Simulation summary

amorphous InGaZnO4, Ga atom (neighbours O at 1.84, 1.85 and 1.87 Å; H at 1.59 Å; nearest metal Zn at 2.69 Å; 1.59 Å from the defect) at an O vacancy holding two H (charge 0; as two H on metals; the missing O was bonded to 1 In, 1 Ga and 1 Zn; nearest metals Ga at 1.9 Å, Zn at 2.3 Å, In at 2.5 Å, Ga at 2.8 Å and Ga at 3.1 Å) by LAK ΔSCF on r2SCAN geometries (remark: not checked against measurements; a learned potential made the glass; includes a lasting rearrangement of the glass) -> core-level Ga 2p binding-energy shift (relative to its element's mean in the defect-free film) -0.11 eV
a-InGaO (In:Ga = 1:1), Ga atom (neighbours O at 1.82, 1.85, 1.86 and 1.90 Å; nearest metal In at 3.00 Å), pristine, quenched model 4 by LAK ΔSCF on r2SCAN geometries (remark: not checked against measurements; a learned potential made the glass) -> core-level Ga 2p binding-energy shift (relative to its element's mean in the defect-free film) 0.30 eV
a-Ga2O3, Ga atom (with a share of the trapped electrons; neighbours O at 1.89, 1.94 and 1.95 Å; nearest metal Ga at 2.49 Å; 1.63 Å from the defect) at an O vacancy holding one H (charge -1; as H on metal; the missing O was bonded to 3 Ga; nearest metals Ga at 1.6 Å, Ga at 1.6 Å, Ga at 2.1 Å, Ga at 3.3 Å and Ga at 3.4 Å) by LAK ΔSCF on r2SCAN geometries (remark: not checked against measurements; a learned potential made the glass; metals trap two of the electrons, and in HSE06 such forms are almost never as stable as charge +1; without the cell's charged background, about 0.2 eV higher per unit of positive charge) -> core-level Ga 2p binding-energy shift (relative to its element's mean in the defect-free film) -0.18 eV
amorphous In-Ga-Zn oxide (In:Ga:Zn = 1:3:2), Ga atom (neighbours O at 1.83, 1.85, 1.97 and 2.23 Å; H at 1.56 Å; nearest metal Zn at 3.02 Å; 1.56 Å from the defect) at an O vacancy holding two H (charge 0; as two H on metals; the missing O was bonded to 2 Ga and 1 Zn; nearest metals Ga at 1.9 Å, Ga at 2.0 Å, Zn at 2.2 Å, Ga at 3.1 Å and Ga at 3.2 Å) by HSE06 ΔSCF on r2SCAN geometries (remark: not checked against measurements; a learned potential made the glass) -> core-level Ga 2p binding-energy shift (relative to its element's mean in the defect-free film) -0.42 eV